Q: What does HSE06 give for tetragonal Li2BaGeO4 in I-42m?
A: The formation energy per atom is -2.25 eV atom⁻¹.

Task: estimate the r²SCAN result for orthorhombic TaCoP in Pnma.
Answer: formation energy per atom -0.80 eV atom⁻¹

Q: What does r²SCAN give for cubic Ti8N7 in Fm-3m?
A: The formation energy per atom is -1.86 eV atom⁻¹.

Q: What does r2SCAN+rVV10 give for La2CdIn5 in P4/mmm?
A: The formation energy per atom is -0.56 eV atom⁻¹.

Task: estimate the r²SCAN result for Ca3Ir4Si4 in I-43m.
Answer: formation energy per atom -0.97 eV atom⁻¹

Q: What does r²SCAN give for rhombohedral CoTi3Se6 in R-3?
A: The formation energy per atom is -1.17 eV atom⁻¹.

Task: estimate the r2SCAN+U result for BiMnVO5 in P-1.
Answer: formation energy per atom -2.08 eV atom⁻¹

Task: estimate the HSE06 result for hexagonal InAlO3 in P63/mmc.
Answer: formation energy per atom -2.36 eV atom⁻¹